DFT results

With PBE0-D3(BJ), we obtain for the gas-phase reaction Zr(N(CH3)2)3Cp → ZrH(N(CH3)2)2Cp + CH3NCH2 (remark: the same calculation in ωB97M-V missed its lab check on main-group barriers) an activation enthalpy at 298 K (one step) of 188.3 kJ mol⁻¹ and a single-step activation entropy at 298 K and 1 bar of -23 J/(mol K).
Calculations on the addition channel of the gas-phase MoOCl4 + NH3 reaction leading to Mo(NH2)(OH)Cl4 with CCSD(T)//ωB97X-D3(BJ) (remark: not checked against measurements; its basis overbinds saddles with such heavy atoms, so the barrier is probably too low) yield an enthalpy barrier at 298 K with respect to the free reactants on the singlet potential energy surface of 154.2 kJ mol⁻¹.
Calculations on the abstraction reaction NbCl5 + H → NbCl4 + HCl in the gas phase with PW6B95-D3(BJ)//ωB97X-D3(BJ) (remark: the same calculation in ωB97M-V missed its lab check on activation energies) yield a doublet TS enthalpy relative to isolated reactants (T = 298 K) of 3.6 kJ mol⁻¹.
With ωB97M-V//ωB97X-D3(BJ), we obtain for the gas-phase conversion of GaF3 to GaClF2 via protonolysis by HCl with release of HF (remark: this method missed its lab check on activation energies; the saddle lies below the separated products) an enthalpy barrier at 298 K with respect to the free reactants on the singlet potential energy surface of -34.3 kJ mol⁻¹.
Calculations on the gas-phase reaction SiMe3(OEt) + H2O → SiMe3(OH) + EtOH with PBE0-D3(BJ) (remark: not checked against measurements; the barrier from the reactants' complex may be much higher) yield a single-step enthalpy barrier at 298 K from separated reactants of 116.9 kJ mol⁻¹ and an activation entropy ΔS‡ at 298 K and 1 bar, elementary step, referenced to the isolated reactants of -161 J/(mol K).
Calculations on the gas-phase reaction Ti(NHMe)(OMe)3 → TiH(OMe)3 + HN=CH2 with ωB97M(2)//PBE0-D3(BJ) (remark: not checked against measurements; the saddle lies below the separated products) yield an enthalpy of activation at 298 K (one step) of 185.4 kJ mol⁻¹.
With r²SCAN-D4//PBE0-D3(BJ), we obtain for the gas-phase reaction AlH(CH3)I → Al(CH3) + HI (remark: the same calculation in ωB97M-V missed its lab check on main-group barriers; the saddle lies below the separated products) an activation enthalpy at 298 K (one step) of 236.2 kJ mol⁻¹.
Calculations on WF6 + SiH2 → W(SiH2F)F5 (insertion, gas phase) with CCSD(T)//ωB97X-D3(BJ) (remark: the same calculation in ωB97M-V missed its lab check on activation energies; its basis overbinds saddles with such heavy atoms, so the barrier is probably too low) yield an enthalpy barrier at 298 K with respect to the free reactants on the singlet potential energy surface of 18.3 kJ mol⁻¹.
With PW6B95-D3(BJ)//ωB97X-D3(BJ), we obtain for the gas-phase reaction Al(CH3CH(CH3)O)(CH3)2 + Si(OCH3)(OSiH3)3 → Al(CH3CH(CH3)O)(CH3O)(CH3) + Si(CH3)(OSiH3)3 (second reactant: a molecular model of a methoxy group; surface modeled: silica) (remark: not checked against measurements) an enthalpy barrier at 298 K with respect to the free reactants on the singlet potential energy surface of 2.6 kJ mol⁻¹.
Calculations on the gas-phase silylation HfF4 + SiH4 → Hf(SiH3)F3 + HF with CCSD(T)//ωB97X-D3(BJ) (remark: not checked against measurements; the saddle lies below the separated products; its basis overbinds saddles with such heavy atoms, so the barrier is probably too low) yield an enthalpy barrier at 298 K with respect to the free reactants on the singlet potential energy surface of 202.3 kJ mol⁻¹.
With CCSD(T)//ωB97X-D3(BJ), we obtain for the gas-phase oxidative addition CuCp + NH3 → CuH(NH2)Cp (remark: the same calculation in ωB97M-V missed its lab check on activation energies; a large T1 diagnostic; its basis overbinds saddles with such heavy atoms, so the barrier is probably too low) a H(TS) − H(separated reactants) at 298 K on the triplet (S = 1) surface of 235.2 kJ mol⁻¹.
Calculations on the gas-phase reaction NbO(NMe2)3 → Nb(O)H(NMe2)2 + MeN=CH2 with r²SCAN-D4//PBE0-D3(BJ) (remark: not checked against measurements; the saddle lies below the separated products) yield an enthalpy of activation at 298 K (one step) of 181.3 kJ mol⁻¹.
With ωB97M-V//ωB97X-D3(BJ), we obtain for SiH3N(CH3)2 + Si2H6 → CH3N(CH3)SiH2SiH3 + SiH4 (silylation, gas phase) (remark: not checked against measurements) an enthalpy barrier at 298 K with respect to the free reactants on the singlet potential energy surface of 221.2 kJ mol⁻¹.
With optB88-vdW//PBE0-D3(BJ), we obtain for the gas-phase reaction CH3CH2I → C2H4 + HI (remark: the same calculation in ωB97M-V missed its lab check on main-group barriers) an activation enthalpy at 298 K (one step) of 187.4 kJ mol⁻¹.
With ωB97M-V//ωB97X-D3(BJ), we obtain for RhCl(CO)2 + SiH4 → Rh(SiH3)(CO)2 + HCl (silylation, gas phase) (remark: not checked against measurements; the saddle lies below the separated products) an enthalpy barrier at 298 K with respect to the free reactants on the singlet potential energy surface of 8.9 kJ mol⁻¹.
With CCSD(T)//PBE0-D3(BJ), we obtain for the gas-phase reaction SiCl3OCH(CH2N(CH3)2)(CH3) → CH3CHCHN(CH3)CH3 + SiCl3OH (remark: the same calculation in ωB97M-V missed its lab check on main-group barriers) an activation enthalpy at 298 K (one step) of 238.2 kJ mol⁻¹.
Calculations on the gas-phase reaction SiPh(OMe)3 + H2O → Si(OH)(OMe)3 + C6H6 with ωB97M-V//PBE0-D3(BJ) (remark: not checked against measurements; the barrier from the reactants' complex may be much higher) yield a single-step enthalpy barrier at 298 K from separated reactants of 147.6 kJ mol⁻¹, a one-step Gibbs activation energy at 298 K and 1 bar with respect to the free reactants of 200 kJ mol⁻¹, a one-step Gibbs activation energy at 500 K and 1 bar with respect to the free reactants of 235 kJ mol⁻¹ and a one-step Gibbs activation energy at 700 K and 1 bar with respect to the free reactants of 268 kJ mol⁻¹.
Calculations on the gas-phase reaction Ir(Me-amd)(CO)2 + HCl → IrH(Me-amd)Cl(CO)2 (Me-amd: N,N'-dimethylacetamidinate) with r²SCAN-D4//ωB97X-D3(BJ) (remark: the same calculation in ωB97M-V missed its lab check on activation energies) yield an enthalpy barrier at 298 K with respect to the free reactants on the singlet potential energy surface of 23.0 kJ mol⁻¹.
With r²SCAN-D4//ωB97X-D3(BJ), we obtain for the gas-phase reaction Ru(tmm)(CO)2 + Si(OH)3(Si(OH)3) → Ru(Si(OH)3)2(tmm)(CO)2 (second reactant: a molecular model of an oxygen vacancy, which is an Si-Si bond; surface modeled: silica; tmm: trimethylenemethane) (remark: not checked against measurements) an enthalpy barrier at 298 K with respect to the free reactants on the singlet potential energy surface of -30.8 kJ mol⁻¹.
With r²SCAN-D4//PBE0-D3(BJ), we obtain for the gas-phase reaction SiF3(NEtMe) → SiF3(NHMe) + C2H4 (remark: not checked against measurements) an enthalpy of activation at 298 K (one step) of 286.3 kJ mol⁻¹.
Calculations on the formation of RhH(CH3O)Cl(CO) from RhCl(CO) and CH3OH by gas-phase oxidative addition with r²SCAN-D4//ωB97X-D3(BJ) (remark: the same calculation in ωB97M-V missed its lab check on activation energies) yield an enthalpy barrier at 298 K with respect to the free reactants on the singlet potential energy surface of -15.2 kJ mol⁻¹.
With CCSD(T)//ωB97X-D3(BJ), we obtain for Al(CH3)2Cl + Si2H6 → Al(SiH3)(CH3)Cl + SiH3CH3 (silylation, gas phase) (remark: not checked against measurements) an enthalpy barrier at 298 K with respect to the free reactants on the singlet potential energy surface of 145.4 kJ mol⁻¹.
Calculations on the gas-phase reaction Rh(allyl)3 + H2 → Rh(allyl)2H + propene with ωB97M-V//PBE0-D3(BJ) (remark: not checked against measurements; oxidative addition wasn't searched) yield a single-step enthalpy barrier at 298 K from separated reactants of 100.6 kJ mol⁻¹, a one-step Gibbs activation energy at 298 K and 1 bar with respect to the free reactants of 133 kJ mol⁻¹, a one-step Gibbs activation energy at 500 K and 1 bar with respect to the free reactants of 157 kJ mol⁻¹ and a one-step Gibbs activation energy at 700 K and 1 bar with respect to the free reactants of 182 kJ mol⁻¹.
Calculations on the gas-phase conversion of SiH2Cl2 to SiH2ClNHNH2 via protonolysis by N2H4 with release of HCl with r²SCAN-D4//ωB97X-D3(BJ) (remark: the same calculation in ωB97M-V missed its lab check on activation energies; the saddle lies below the separated products) yield an enthalpy barrier at 298 K with respect to the free reactants on the singlet potential energy surface of 11.2 kJ mol⁻¹.
Calculations on the gas-phase reaction La(OtBu)3 + NH3 → La(NH2)(OtBu)2 + tBuOH with r²SCAN-D4//PBE0-D3(BJ) (remark: not checked against measurements; the saddle lies below the separated products; the reactants first form a complex; the barrier from the reactants' complex may be much higher) yield a single-step enthalpy barrier at 298 K from separated reactants of -6.4 kJ mol⁻¹.
With ωB97M(2)//PBE0-D3(BJ), we obtain for the gas-phase reaction Zn(iPr)2 → ZnH(iPr) + propene (remark: not checked against measurements) an enthalpy of activation at 298 K (one step) of 187.8 kJ mol⁻¹.
Calculations on the gas-phase ligand exchange TiCl4 + SiH(CH3)3 → TiHCl3 + SiCl(CH3)3 with ωB97M-V//ωB97X-D3(BJ) (remark: not checked against measurements) yield an enthalpy barrier at 298 K with respect to the free reactants on the singlet potential energy surface of 97.6 kJ mol⁻¹.
With CCSD(T)//PBE0-D3(BJ), we obtain for the gas-phase reaction PH2(SMe) → PH + MeSH (remark: not checked against measurements; the products need a change of spin) an enthalpy of activation at 298 K (one step) of 222.3 kJ mol⁻¹.
With ωB97M(2)//PBE0-D3(BJ), we obtain for the gas-phase reaction SiMe3(NHtBu) → SiMe3(NH2) + Me2C=CH2 (remark: not checked against measurements) an enthalpy of activation at 298 K (one step) of 296.5 kJ mol⁻¹.
With ωB97M(2)//PBE0-D3(BJ), we obtain for the gas-phase reaction CH3CH(CH3)CHC(CH3)CH3 → Hdmpd + H2 (Hdmpd: 2,4-dimethyl-1,3-pentadiene) (remark: the same calculation in ωB97M-V missed its lab check on main-group barriers) an activation enthalpy at 298 K (one step) of 276.7 kJ mol⁻¹.
With ωB97M-V//ωB97X-D3(BJ), we obtain for the gas-phase reaction MoOCl4 + SiF(OSiH3)3 → Mo(OSi(OSiH3)3)Cl4F (second reactant: a molecular model of a fluoride; surface modeled: silica) (remark: not checked against measurements) an enthalpy barrier at 298 K with respect to the free reactants on the singlet potential energy surface of 123.8 kJ mol⁻¹.
Calculations on the reaction WCl6(g) + SiH3N(CH3)2(g) → W(N(CH3)2)Cl5(g) + SiH3Cl(g) (ligand exchange) with ωB97M-V//ωB97X-D3(BJ) (remark: not checked against measurements; part of the path wasn't followed, so the barrier may be higher) yield an enthalpy barrier at 298 K with respect to the free reactants on the singlet potential energy surface of 78.7 kJ mol⁻¹.